According to HSE06 (partly with r2SCAN force constants) + T-matrix and Boltzmann transport, silver replacing silicon in 4H-SiC (space group P6_3mc) (4H phase, 1×10²⁰ defects/cm³ on Si h sites, -1 charge state, spin moment 2 μB each, excluding scattering by free carriers) (remark: the same calculation in r2SCAN missed its lab check on dopants that give free carriers; the defect's scattering is probably a little low; leaves out scattering by the defect's spin or reorientation; rough, as its electronic state depends on the k-points; the force constants are rough) has an average rate of phonon scattering by defects at 2 THz from bond-stiffness changes alone of 1.6 ns⁻¹, an average rate of phonon scattering by defects at 3 THz from bond-stiffness changes alone of 10 ns⁻¹, an average rate of phonon scattering by defects at 4 THz from bond-stiffness changes alone of 55 ns⁻¹, an average rate of phonon scattering by defects at 6 THz from bond-stiffness changes alone of 340 ns⁻¹, an average rate of phonon scattering by defects at 8 THz from bond-stiffness changes alone of 200 ns⁻¹ and an average rate of phonon scattering by defects at 12 THz from bond-stiffness changes alone of 150 ns⁻¹.